Computed values

formula	system	theory	unit cell dimension a [Å]	c lattice constant [Å]	average bond length at the dopant site (6 nearest neighbors) [Å]	lattice volume change on a per-atom basis [%]
red lead (Pb3O4)	Cr incorporated on the Pb sublattice (6-fold site), 1-in-12 replacement	r2SCAN	8.802	6.478	1.950	-4.498